Calculated properties

crystal & case & functional & remark & result \\
\hline
Mo thermal ALD on Mo(111) with MoO₂Br₂ as the precursor and Al(CH₃)₃ as the co-reactant & doses: 10 Pa for 2 s then 100 Pa for 10 s, with 5 s purges & a mean-field microkinetic model on rev-vdW-DF2 (worse than guessing on published processes) & this model missed its lab check; a real surface may go on oxidising; saturation is unsure, as dense layers rebuild the surface; no growth of Mo, with solid Al2O3 favoured; that may be false, as this functional puts deposition too far uphill; not yet steady & net Mo growth per cycle (200 °C) 0.00 atoms/nm² \\
thermal atomic layer deposition of MoSi₂ from MoCl₄ followed by SiH₃Cl on the Mo/Si-terminated (110) surface of tetragonal MoSi₂ & doses: 10 Pa for 2 s then 100 Pa for 10 s, with 5 s purges & a mean-field microkinetic model on rev-vdW-DF2 (worse than guessing on published processes) & this model missed its lab check; some by-products' volatility is assumed; no growth of MoSi2; that may be false, as this functional puts deposition too far uphill & net Mo growth per cycle (100 °C) 0.00 atoms/nm²; net Si growth per cycle (100 °C) 0.00 atoms/nm²; net Mo growth per cycle (200 °C) 0.025 atoms/nm²; net Si growth per cycle (200 °C) 0.049 atoms/nm² \\
Mo₂N thermal ALD using MoBr₄ as the first precursor and (CH₃)₂NNH₂ as the second, on the Mo/N-terminated β-Mo₂N(001) substrate & doses: 10 Pa for 2 s then 100 Pa for 10 s, with 5 s purges & a mean-field microkinetic model on rev-vdW-DF2 (worse than guessing on published processes) & this model missed its lab check; the model lacks some of a nitride's states, so a lack of growth may be false; growth from the precursor alone may be false; saturation is unsure, as dense layers rebuild the surface; no growth of Mo2N, with solid MoBr2 favoured; that may be false, as this functional puts deposition too far uphill & net Mo growth per cycle (100 °C) 0.00 atoms/nm²; net N growth per cycle (100 °C) 0.00 atoms/nm² \\
thermal ALD of Mo5Si3 on Si-terminated Mo5Si3(110) from MoF6, then Si2Cl6, then H2 & doses: 10 Pa for 2 s then 100 Pa for 10 s then 100 Pa for 10 s, with 5 s purges & a mean-field microkinetic model on r2SCAN+rVV10//rev-vdW-DF2 (worse than guessing on published processes) & this model missed its lab check; saturation is unsure, as dense layers rebuild the surface; no growth of Mo5Si3; that may be false, as this functional puts deposition too far uphill & net Mo growth per cycle (300 °C) 0.00 atoms/nm²; net Si growth per cycle (300 °C) 0.00 atoms/nm²; net Mo growth per cycle (400 °C) 0.00 atoms/nm²; net Si growth per cycle (400 °C) 0.00 atoms/nm² \\
thermal ALD of Mo₃Si on Mo₃Si(110) with Si termination, Mo((CH₃)₃CN)2(N(CH₃)₂)2 then SiH₃CH₃ & doses: 10 Pa for 2 s then 100 Pa for 10 s, with 5 s purges & a mean-field microkinetic model on optB88-vdW//rev-vdW-DF2 (worse than guessing on published processes) & this model missed its lab check; growth from the precursor alone may be false; the model has no sink for the precursor's carbon, so any that stays limits growth; saturation is unsure, as dense layers rebuild the surface; no growth of Mo3Si, with solid SiC favoured; that may be false, as this functional puts deposition too far uphill; the precursor alone deposits more if its residues can form a compound & net Mo growth per cycle (400 °C) 0.015 atoms/nm²; net Si growth per cycle (400 °C) 0.030 atoms/nm² \\